At the r2SCAN+rVV10 level, initially bare α-Al2O3(1-102), after adsorbing 1.6 HF per nm² (1.22 nm² cell) shows a vacuum level shift relative to the unmodified surface, referenced to the electrostatic potential deep in the slab of 0.58 eV. At the optB88-vdW//rev-vdW-DF2 level, H2 adsorbed on Mo(110) precovered with 1.7 acac per nm² (1.75 nm² cell, acac: acetylacetonate) (remark: the same calculation in rev-vdW-DF2 missed its lab check on clean surfaces; the search may have missed a lower arrangement of the layer) shows an adsorption energy E_ads (negative = bound) of -0.37 eV. At the ωB97M-V//r2SCAN+rVV10 level, the reaction Si* + 2 Zn(CH3)2(g) → [2 Zn in Si's place]* + Si(CH3)4(g) at a top Si atom (originally bonded to 4 O) on amorphous SiO2 with 1.4 free OH per nm² (1.45 nm² cell) (remark: not checked against measurements; another Si also takes a fifth neighbour, which the equation doesn't show; one patch of a glass that a learned potential made; the site is in a strained three-membered ring; the surface is metastable, as it has a lower form) shows a reaction energy of the conversion of -0.24 eV. At the HSE06-D3(BJ)//r2SCAN+rVV10 level, the reaction O-H* + WCl5 → O-WCl4* + HCl (first ligand exchange) on hydroxylated m-HfO2(-111) with 2.3 terminal and 2.3 bridging OH groups per nm² (periodic surface cell, 1.31 nm²) (remark: not checked against measurements) shows an E_rxn (separated products vs. separated reactants) of -2.62 eV, an E(adsorbed products) − E(separated reactants), before desorption of -3.31 eV and an energy of desorption of the gaseous product of 0.69 eV.